According to r2SCAN, CdZn$_2$S$_3$ in I$\bar{4}$m2, tetragonal ((001) biaxial strain, ε = +3%) has an a of 4.019 angstrom, a unit-cell parameter c of 16.19 angstrom, a crystal density of 4.310 g cm⁻³, a mean distance to the closest neighbouring atom of 2.394 angstrom, a minimum first-shell distance around Zn of 2.366 angstrom and a maximum first-shell bond length around zinc of 2.367 angstrom.
In experiments on unstrained AlP (cubic, F-43m), a = 5.451 Å and the density is 2.4 g/cm³ (300 K). According to r2SCAN, B3 aluminum phosphide ((111) biaxial strain, ε = -3%) has an a of 5.400 angstrom, a crystal density of 2.448 g cm⁻³, a mean distance to the closest neighbouring atom of 2.330 angstrom, a minimum first-shell distance around Al of 2.330 angstrom, a maximum first-shell bond length around aluminum of 2.365 angstrom and a (111) out-of-plane strain of 1.614 %.
At the r2SCAN+D3(BJ) level, MoSSe in Cm (+1.5% biaxial strain in the (100) plane) shows an a of 12.71 angstrom, a unit cell dimension b of 3.286 angstrom, a unit-cell parameter c of 5.676 angstrom, a crystal density of 5.848 g cm⁻³, a mean distance to the closest neighbouring atom of 2.449 angstrom and a minimum first-shell distance around Se of 2.536 angstrom.
According to r2SCAN, TiSn$_3$S$_8$ in R$\bar{3}$m, rhombohedral has an a of 7.376 angstrom, a unit-cell parameter c of 17.49 angstrom, a crystal density of 3.993 g cm⁻³ and a mean distance to the closest neighbouring atom of 2.511 angstrom.
Experiment gives ZrAl3 (L1_2, Pm-3m) at ambient pressure a = 4.05 Å (precipitate in Al-Li alloys). Experiment gives ZrAl3 (tetragonal, I4/mmm) at ambient pressure a density of 4.1 g/cm³. At the r2SCAN level, L12 zirconium trialuminide (under 6 GPa) shows an a of 4.019 angstrom, a crystal density of 4.404 g cm⁻³, a mean distance to the closest neighbouring atom of 2.842 angstrom, a minimum first-shell distance around Zr of 2.842 angstrom, a maximum first-shell bond length around zirconium of 2.842 angstrom and a relative volume change of -4.780 %.
At the r2SCAN level, TiNiCu in I4mm, tetragonal shows an a of 3.104 angstrom, a unit-cell parameter c of 7.864 angstrom, a crystal density of 7.457 g cm⁻³ and a mean distance to the closest neighbouring atom of 2.531 angstrom.
At the r2SCAN level, MgZn3O4 in R-3m (at 2 GPa) shows an a of 3.001 angstrom, a unit-cell parameter c of 29.37 angstrom, a crystal density of 6.186 g cm⁻³, a mean distance to the closest neighbouring atom of 2.115 angstrom, a minimum first-shell distance around Zn of 2.128 angstrom and a maximum first-shell bond length around zinc of 2.137 angstrom.
At the r2SCAN level, scandium digermanide in Cmcm, orthorhombic ((001) biaxial strain, ε = -1%) shows an a of 3.835 angstrom, a unit cell dimension b of 14.88 angstrom, a unit-cell parameter c of 3.811 angstrom, a crystal density of 5.811 g cm⁻³, a mean distance to the closest neighbouring atom of 2.677 angstrom and a minimum first-shell distance around Sc of 2.789 angstrom.